Calculated properties

A Ga atom (bonded to 5 O; 2.95 Å from the defect) at interstitial H (charge -1; as H on metal; nearest metals Ga at 1.6 Å, Zn at 2.2 Å, Zn at 2.8 Å, Ga at 2.9 Å and Ga at 3.0 Å) in a-Ga-Zn-O (cation ratio Ga:Zn = 5:1) was studied in HSE06 on r2SCAN geometries (remark: such values missed their lab check; a learned potential made the glass; usually not the lowest form at this charge; the sign means little, as η is near 1), where its ⁷¹Ga NMR quadrupolar coupling parameter C_Q equals -7.4 MHz. A Ga atom (bonded to 4 O; to 5 O without the defect; 2.43 Å from the defect) at an O vacancy holding one H (charge +1; as H on metal; the missing O was bonded to 3 Ga; nearest metals Ga at 1.9 Å, Ga at 2.0 Å, Ga at 2.4 Å, Ga at 2.8 Å and Ga at 3.6 Å) in am-Ga2O3 was studied in HSE06 on r2SCAN geometries (remark: such values missed their lab check; a learned potential made the glass), where its ⁷¹Ga NMR quadrupolar coupling parameter C_Q equals 15.7 MHz. Within r²SCAN, a Ga atom (bonded to 5 O; 3.92 Å from the defect) at interstitial H (charge +1; as a hydroxyl; nearest metals Ga at 2.3 Å, Ga at 2.6 Å, Ga at 2.8 Å, Ga at 2.8 Å and Ga at 2.8 Å) in a-In-Ga-O (cation ratio In:Ga = 1:5) (remark: such values missed their lab check; a learned potential made the glass) is found to have a ⁷¹Ga NMR quadrupolar coupling parameter C_Q of 11.0 MHz and a quadrupole asymmetry parameter η of 0.53. A Ga atom (bonded to 4 O and 1 H; to 4 O without the defect; 1.68 Å from the defect) at an O vacancy holding one H (charge +1; as H on metal; the missing O was bonded to 2 Ga and 1 Zn; nearest metals Zn at 1.6 Å, Ga at 1.7 Å, Ga at 3.1 Å, Ga at 3.1 Å and Ga at 3.3 Å) in amorphous In-Ga-Zn oxide (In:Ga:Zn = 1:4:1) was studied in HSE06 on r2SCAN geometries (remark: such values missed their lab check; a learned potential made the glass), where its ⁷¹Ga NMR quadrupolar coupling parameter C_Q equals 11.8 MHz. Within LAK on r2SCAN geometries, a Ga atom (bonded to 4 O; 3.55 Å from the defect) at an O vacancy holding one H (charge -1; as H on metal; the missing O was bonded to 2 Ga and 1 Zn; nearest metals Ga at 1.7 Å, Ga at 2.0 Å, Zn at 2.2 Å, Ga at 3.6 Å and Ga at 3.6 Å) in amorphous Ga-Zn oxide (Ga:Zn = 1:1) (remark: such values missed their lab check; a learned potential made the glass; metals trap two of the electrons) is found to have a ⁷¹Ga NMR quadrupolar coupling parameter C_Q of -21.7 MHz. Within r²SCAN, a Ga atom (with a share of the trapped electrons; neighbours O at 1.86, 1.88 and 1.94 Å; nearest metal In at 3.07 Å; 1.67 Å from the defect) at an O vacancy (charge 0; the missing O was bonded to 2 In and 2 Ga; nearest metals Ga at 1.7 Å, In at 1.9 Å, Ga at 2.6 Å, In at 2.7 Å and Ga at 3.6 Å) in amorphous In-Ga-Zn oxide (In:Ga:Zn = 2:3:1) (remark: such values missed their lab check; a learned potential made the glass) is found to have a ⁷¹Ga NMR quadrupolar coupling parameter C_Q of -7.8 MHz and a quadrupole asymmetry parameter η of 0.76. A Ga atom (bonded to 5 O; 3.68 Å from the defect) at an O vacancy (charge 0; the missing O was bonded to 2 Ga and 1 Zn; nearest metals Zn at 1.6 Å, Ga at 1.7 Å, Ga at 2.3 Å, Ga at 2.8 Å and Zn at 3.7 Å) in amorphous 1:2:1 indium-gallium-zinc oxide was studied in HSE06 on r2SCAN geometries (remark: such values missed their lab check; a learned potential made the glass), where its ⁷¹Ga NMR quadrupolar coupling parameter C_Q equals -11.9 MHz. A Ga atom (bonded to 4 O; 2.58 Å from the defect) at an O vacancy holding two H (charge +2; as one H on metal and a hydroxyl; the missing O was bonded to 1 In and 2 Zn; nearest metals Zn at 1.9 Å, Zn at 2.0 Å, In at 2.1 Å, In at 3.3 Å and Ga at 3.4 Å) in amorphous In-Ga-Zn oxide (In:Ga:Zn = 3:1:2) was studied in r²SCAN (remark: such values missed their lab check; a learned potential made the glass; the sign means little, as η is near 1), where its ⁷¹Ga NMR quadrupolar coupling parameter C_Q equals 10.9 MHz and its quadrupole asymmetry parameter η equals 0.90.